DFT results

## ZrTi3Te4P2, 2D sheet
DFT (PBE) results
calculated band-gap energy: 0.00 eV

## FePdNiPt (space group P4/mmm), +2.4% biaxial strain in the (001) plane
MACE-MPA-0 (machine-learned potential) results
E(ε) − E(0): 10.65 meV atom⁻¹
mean in-plane stress (negative in compression): 4.824 GPa

## WMoS2Se2 (space group Cm), (100) plane strained biaxially by -0.75%
r2SCAN+D3(BJ) results
remark: doubtful
CBM effective mass: 0.61 m_e

## lanthanum yttrium oxide (LaYO3) (space group P3m1), under uniaxial strain of +1.5% in the [0001] direction
DFT (PBEsol) results
remark: without LO-TO splitting
ω_max(Γ): 488 cm⁻¹